First-principles data

We ran RPBE on Ti segregated to the Σ11 (113)[1-10] symmetric tilt GB in face-centred cubic Ir (number of solute atoms per unit GB area = 1.17 nm⁻²) (remark: the same calculation in r2SCAN missed its lab check; the solute's site lies off the boundary plane) and found that its strongest-binding-site segregation energy, relative to the most stable site in bulk Ir (negative if bound) is 0.00 eV.